Calculated properties

Crystal	Space group	System	measured	Method	Remark	Result
Tl3AgH4	Imm2	-	-	LAK	-	CBM effective mass 0.34 m_e
B1 CdO	-	arsenic-for-oxygen substitution (As_O), dopant: As, 12.5%	-	SCAN	-	electronic density of states near the Fermi level (within about 0.4 eV) 0.278 states/eV per atom
cubic FeRuTiGe	F-43m	-	-	r2SCAN+rVV10	-	directionally averaged hole effective mass (harmonic mean) 0.256 m_e
InSbS4	P2/m	-	-	hybrid DFT (HSE06)	-	calculated E_gap 1.13 eV
cubic SnS2	Fd-3m	magnesium-for-tin substitution (Mg_Sn), dopant: Mg, 25%	SnS2 (P-3m1): band gap 2.2 eV (n-type)	hybrid DFT (HSE06)	-	calculated maximum bandgap in the neighbourhood of the Fermi energy 1.755 eV; calculated energy gap between occupied and unoccupied states 0.000 eV
Mg3La3PdIn2	-	(10-10) film, about 13 Å thick (on the ordered crystal's own axes), with Ga for the outermost In	-	DFT (r2SCAN)	-	work function φ 2.83 eV
tetragonal GaInZn2Sr(100) slab	I4mm	slab thickness = 6.6 Å	-	hybrid DFT (HSE06)	-	calculated E_gap 0.00 eV
La2Pd4Ga3Si	C222	neutral Pd vacancy (site 3 of 3), 30-atom cell, from the pure elements	-	BEEF-vdW	doubtful: it includes the strain energy of another functional's geometry	E_f 1.35 eV
monoclinic Al3Ni3PtCo	Pm	neutral nickel vacancy (V_Ni) (site 1 of 3), cell size N_atoms = 24	-	hybrid DFT (HSE06)	-	electronic density of states near the Fermi level (within about 0.4 eV) 0.367 states/eV per atom
tetragonal Ir2FeTi3(101) slab	P4/mmm	slab thickness = 11.2 Å	-	PET-OMat-S (machine-learned potential)	-	surface energy per unit area 2.34 J/m²
8H-ZnS	-	fluorine-for-sulfur substitution (F_S) (site 3 of 4), dopant: F, 4.17%	undoped ZnS (8H, P63mc): band gap 3.83 eV	DFT (LDA)	-	calculated maximum bandgap in the neighbourhood of the Fermi energy 1.176 eV; calculated energy gap between occupied and unoccupied states 0.000 eV
Cs4ClI3	Cmmm	neutral Cl interstitial, 32-atom cell	-	DFT (LDA)	-	total spin magnetic moment of the cell 1 μB; maximum local spin moment 0.544 μB
Ba3Ti2InO9	P-3m1	-	-	MS0	-	electronic density of states near the Fermi level (within about 0.4 eV) 0.423 states/eV per atom; spin polarization ratio near the Fermi energy -47.97 %; maximum local spin moment 0.211 μB
tetragonal Ni3B(110) slab	I-4	slab thickness = 11.8 Å	-	DFT (r2SCAN)	-	average nearest-neighbor distance 2.045 Å; geometric slab thickness excluding atomic radii 10.41 Å; shortest interatomic distance 2.004 Å
orthorhombic Sn3ScMg2(100) slab	Cmmm	slab thickness = 9.0 Å	-	DFT (LDA)	-	work function φ 4.07 eV
pyrite-type RuO2	-	-	-	SOGGA	-	electronic density of states near the Fermi level (within about 0.4 eV) 0.544 states/eV per atom
Ca2NbPt3Ge4	C222	Al substituting for Ge (site 3 of 3), 1 in 12	-	DFT (PBEsol)	-	electronic density of states near the Fermi level (within about 0.4 eV) 0.486 states/eV per atom
orthorhombic Ni4PtPdB2	Amm2	-	-	DFT (r2SCAN)	-	bulk modulus B 233 GPa
rhombohedral KNCO(11-20) slab	R3m	slab thickness = 6.2 Å	-	BLYP	-	electron affinity (EA) 0.70 eV
SnGe6Si	Cm	neutral Sn vacancy (next to 2 Ge and 2 Si), 32-atom cell	-	revTPSS	-	electronic density of states near the Fermi level (within about 0.4 eV) 0.161 states/eV per atom
Rb2BaCd2Se4	C2/m	-	-	PET-MAD-S 1.6 (machine-learned potential)	-	E_f -1.38 eV per atom
L21 AlFeCo2	-	silicon-for-aluminum substitution (Si_Al), 1 out of 8	-	PBEsol+DMFT	-	long-time d-shell moment in the paramagnet (maximum over sites) 2.561 μB; max. instantaneous d moment 2.771 μB
Zr3RuRh2	P-3m1	(10-10) surface, 11.9 Å film	-	DFT (LDA)	doubtful: it includes the strain energy of another functional's geometry	surface energy per unit area 2.04 J/m²
tetragonal AlIn2Zr3(110) slab	P4/mmm	slab thickness = 8.7 Å	-	BEEF-vdW	-	work function φ 4.01 eV